Simulation summary

single-silanol-terminated (101) surface of α-cristobalite SiO2 with a hydroxyl density of 4.9 nm⁻², etch step (*CH2)SiF3 + H2O(g) → *CH3 + SiF3(OH)(g) (H2O breaking the last Si-C back bond), 1.63 nm² cell / r2SCAN+rVV10 / Si-O distance at the transition state (a bond that the reaction forms) 1.74 Å / C-H distance at the transition state (a bond that the reaction forms) 1.37 Å / O-H distance at the transition state (a bond that the reaction breaks) 1.24 Å / Si-C distance at the transition state (a bond that the reaction breaks) 2.17 Å / lower bound on the transition state's imaginary frequency 1209 cm-1